According to LAK on r2SCAN geometries, a Ga atom (bonded to 4 O; 2.71 Å from the defect) at an O vacancy holding two H (charge 0; as two H on metals; the missing O was bonded to 3 Ga; nearest metals Ga at 1.7 Å, Ga at 1.9 Å, Ga at 2.1 Å, Zn at 2.9 Å and Ga at 3.0 Å) in gallium zinc oxide (amorphous, 5 Ga per 1 Zn) (remark: such values missed their lab check; a learned potential made the glass) has a quadrupole coupling C_Q of ⁷¹Ga of -8.7 MHz.
At the r2SCAN level, an O atom (bonded to 2 Ga and 2 Zn; 3.65 Å from the defect) at an O vacancy with one H 3.9 Å away (charge -1; as H on metal; the missing O was bonded to 1 In, 2 Ga and 1 Zn; the metals nearest to the vacant site are Ga at 1.8 Å, In at 2.0 Å, In at 2.2 Å, Zn at 2.5 Å and In at 3.2 Å) in amorphous In-Ga-Zn oxide (In:Ga:Zn = 1:2:1) (remark: not checked against measurements; a learned potential made the glass; the structure isn't a minimum in HSE06; metals trap two of the electrons, and in HSE06 such forms are almost never as stable as charge +1; without the cell's charged background, about 0.2 eV higher per unit of positive charge; with the core hole its sign may differ) shows an initial-state O 1s binding-energy shift (relative to its element's mean in the defect-free film) of 0.19 eV and an initial-state O 1s binding-energy shift (relative to the same atom without the defect) of -0.32 eV.
According to PBEsol, the band of the Hf-O stretch of OH bonded to Hf (the higher in wavenumber of 2 such; one mode per cell) at the reacting site after the step O-H* + O-Hf(OH)3* → (O)2Hf(OH)2* + H2O (earlier: HfCl4 binds at O-H and loses Cl as HCl, then H2O replaces the grafted group's Cl with OH, releasing HCl (three times)) on a-SiO<sub>2</sub> with 4.1 surface OH sites per nm² (cell area 1.5 nm²) (remark: not checked against measurements; one small patch, and a learned potential made the glass; the product may have lower forms) has an infrared intensity (per cell, field normal to the surface) of 81 km/mol.
At the ωB97M-V//ωB97X-D3(BJ) level, the gas-phase dissociative ionization e⁻ + NiF(iPr-amd) → Ni(iPr-amd)⁺ + F + 2 e⁻ (iPr-amd: N,N'-diisopropylacetamidinato) (remark: not checked against measurements) shows a thermochemical threshold energy at 0 K of 11.32 eV.
According to PBEsol, the band of the skeletal bend at CH bonded to two C and Ru (the 3rd highest in wavenumber of 3 such; 3 modes per cell) at the reacting site after the step RuCp2 → Ru(C5H5)* + C5H5* on Ru(0001) (clean) (cell area 1.0 nm²) (remark: such values missed their lab check in r2SCAN+rVV10; the product may have lower forms) has a harmonic wavenumber (intensity-weighted mean) of 567 cm-1.
At the r2SCAN level, diffusion of interstitial bromine in cubic boron arsenide (F-43m, cubic) (path: the lowest for long-range travel, charge -1) (remark: a rival form or path lies close; not checked against measurements) shows a migration volume (positive if pressure raises the barrier) of -0.3 Å³, a slope of the migration barrier with tensile biaxial strain in the (001) plane (minimum over orientations) of -53 meV/%, a slope of the migration barrier with tensile biaxial strain in the (001) plane (maximum over orientations) of 117 meV/%, a slope of the migration barrier with tensile strain under uniaxial stress along [110] (minimum over orientations) of -49 meV/% and a slope of the migration barrier with tensile strain under uniaxial stress along [110] (maximum over orientations) of 165 meV/%.
At the dielectric-dependent range-separated hybrid r2SCAN level, substitutional Ni–S vacancy complex, with Ni at the Mo site, in freestanding monolayer 2H-MoS<sub>2</sub> shows a most stable charge with Fermi level in mid gap of 0.00 e, a highest stable charge of 1 e and a lowest stable charge of -1 e.
According to r2SCAN, an In atom (with a share of the trapped electrons; neighbours O at 2.15, 2.31 and 2.47 Å; nearest metal In at 2.91 Å; 2.2 Å from the defect) at an O vacancy holding one H (charge -1; as H on metal; the missing O was bonded to 4 In; nearest metals In at 2.0 Å, In at 2.2 Å, In at 2.3 Å, In at 2.4 Å and Zn at 3.3 Å) in indium zinc oxide (amorphous, 5 In per 1 Zn) (remark: such values missed their lab check, which had only other elements; a learned potential made the glass; it may ionize in a larger cell; metals trap two of the electrons, and in HSE06 such forms are almost never as stable as charge +1) has a quadrupole coupling C_Q of ¹¹⁵In of -347 MHz and a field-gradient asymmetry η of 0.57.
At the DD-PBE0 on HSE06 geometries level, Te<sub>As</sub>–As<sub>Ga</sub> in zinc-blende gallium arsenide (charge 0, spin 1/2, about C3v symmetry, nucleus: Ga with 4 As at 2.44 to 2.45 Å, 7.13 Å from the atom with the most spin, mean of 3 alike) shows a net spin on the atom (in its Voronoi cell) of 0.006 electrons.
At the DLPNO-CCSD(T)/CBS//B3LYP-D4 plus ωB97M-V/SMD solvation level, the aqueous cleavage of the Si-O bond of SiF3-OSiH3 (a cluster model of SiO2) by HF2⁻ (2 further explicit waters, etchant at 1 mol/L, associative path) (remark: this method missed its lab check) shows a Gibbs energy of the fourth transition state relative to the separated reactants (Si-O breaks, 25 °C) of -23.3 kJ/mol and a Gibbs energy of the product complex relative to the separated reactants (25 °C) of -38.5 kJ/mol.
According to r2SCAN with a full core hole, an O atom (neighbours Ga at 1.85 Å (which has 4 O), Zn at 1.95 Å (4 O), Zn at 1.98 Å (4 O)) in amorphous Ga-Zn oxide (Ga:Zn = 1:1) (defect-free, quenched sample 2, rearranged to a lower form, 1 eV broadening, energy scale calibrated to ZnO's measured peak) (remark: such values missed their lab check; a learned potential made the glass) has an onset of the O K-edge absorption (where the cross-section reaches 0.25 Mb) of 531.99 eV, a centroid of the O K-edge absorption (over 528 to 548 eV) of 538.55 eV, a peak energy of the O K-edge absorption (1st of 3 peaks) of 535.1 eV, a peak energy of the O K-edge absorption (2nd of 3 peaks) of 537.8 eV and a peak energy of the O K-edge absorption (3rd of 3 peaks) of 543.7 eV.
According to r2SCAN, H<sub>i</sub>–S<sub>C</sub> in diamond (carbon) (charge 0, Cs symmetry, atom: the defect's H, with 1 S as neighbours) has a single-atom (Einstein) wavenumber (stiffest axis, with all other atoms held) of 3106 cm-1, a single-atom (Einstein) wavenumber (middle axis, with all other atoms held) of 1986 cm-1 and a single-atom (Einstein) wavenumber (softest axis, with all other atoms held) of 1763 cm-1.